Formula	System	Method	Remark	Unit-cell dimension a [Å]
cubic rocksalt (B1) AlN with magnesium and silicon substituting 4.17% and 4.17% of the cations, respectively	zero stress, one Al₄₄Mg₂Si₂N₄₈ special quasirandom structure (SQS)	r²SCAN+rVV10	not checked against measurements	4.038